Simulation summary

1. W<sub>3</sub>Ti<sub>2</sub>SiC<sub>6</sub> (P-62m): r²SCAN density 8.850 g/cm³, mean NN distance 2.001 angstrom, a 6.139 angstrom, lattice parameter c 4.296 angstrom, mean nearest-neighbour (NN) distance of silicon for a coordination number of 4 1.944 angstrom, mean nearest-neighbour (NN) distance of titanium for a coordination number of 4 2.140 angstrom